DFT results

[r²SCAN] interstitial O near the interface of SiO2 on Si0.75Ge0.25(001) strained to Si, 1.8 Å into the Si0.75Ge0.25 from interface 1, bonded to 2 Si at charge 0, bonded to 2 Si at charge -2 (remark: one site in one model; one charge is only metastable; the defect moves or rebonds away from this site; its depth differs with its charge; the same calculation in HSE06 missed its lab check): Fermi level position above the Si0.75Ge0.25 VBM where the stable charge state changes between 0 and -2 = 2.09 eV